First-principles data

r2SCAN+rVV10 predicts that a gain peak (mostly the torsion of OH bonded to Si) in the infrared difference spectrum (after less before, reacting groups only, field normal to the surface, 20 cm-1 line width) of the step O-SiMe3* + AlMe2(OiPr) → O-AlMe(OiPr)* + SiMe4 (earlier: SiMe3(NMe2) binds at O-H and loses NMe2 as HNMe2) on SiO2(101) (α-cristobalite, 4.9 single silanols/nm²) (A_cell = 1.6 nm²) (remark: not checked against measurements; the product may have lower forms) has an increase in IIR per cell, reported as one line of the same peak amplitude of 85 km/mol.

r2SCAN+rVV10 predicts that a gain peak (mostly the symmetric B-H stretch of BH2 bonded to Si) in the infrared difference spectrum (after less before, reacting groups only, field normal to the surface, 20 cm-1 line width) of the step BH3(g) → BH2* + H* (at an adatom and the nearest rest atom (bare Si and bare Si)) on clean Si(111)-2×2 with adatoms (A_cell = 1.5 nm²) (remark: not checked against measurements; the product may have lower forms) has an increase in IIR per cell, reported as one line of the same peak amplitude of 22 km/mol.

r2SCAN+rVV10 predicts that a gain peak (mostly the N-H stretch of hydrogen-bonded NH bonded to two Si) in the infrared difference spectrum (after less before, reacting groups only, field normal to the surface, 20 cm-1 line width) of the step N-HfCl(NH2)2* + NH3 → N-Hf(NH2)3* + HCl (earlier: HfCl4 binds at N-H and loses Cl as HCl, then NH3 replaces the grafted group's Cl with NH2, releasing HCl (twice)) on β-phase Si3N4 (0001) surface with areal densities of 6.0 NH2/nm² and 6.0 NH/nm² (A_cell = 1.5 nm²) (remark: not checked against measurements; the product may have lower forms) has an increase in IIR per cell, reported as one line of the same peak amplitude of 18 km/mol.